Calculated properties

| Compound | System | Method | Remark | Mean optical permittivity |
|---|---|---|---|---|
| (Lu, Nb) co-doped monoclinic HfO$_2$ (P21/c) with 12.5% Lu and 12.5% Nb on the cation sites | stress-free, Hf$_{24}$Lu$_4$Nb$_4$O$_{64}$ SQS supercell, one configuration | HSE06 | not checked against measurements | 4.39 |
| P21/c-phase HfO$_2$ doped with tungsten (12.5% of cation sites), charge-balanced by cation vacancies (6.25% of cation sites) | stress-free, Hf$_{26}$W$_4$O$_{64}$ SQS supercell, one configuration | r²SCAN+rVV10 | not checked against measurements | 4.73 |
| monoclinic (P21/c) ZrO$_2$:Ce, 6.25% cation substitution, dopants in successive adjacent cation planes perpendicular to the polar phase's c direction | variable-cell relaxation to zero stress, Zr$_{30}$Ce$_2$O$_{64}$ supercell | PBEsol | not checked against measurements | 5.44 |
| t-phase HfO$_2$ (P42/nmc) doped with 6.25% La (cation-site basis) and 3.12% F (anion-site basis) | stress-free, Hf$_{30}$La$_2$O$_{62}$F$_2$ SQS supercell, one configuration | HSE06 | not checked against measurements; the tetragonal cell is distorted, and is tetragonal only on average | 4.30 |